Computed values

LDA gives orthorhombic Mo2Ta (Cmme) a calculated band gap of 0.0 eV.
r2SCAN gives TiVZn4 (F-43m) (remark: not the ground state) a magnetic moment per atom of 0.5 μB/atom.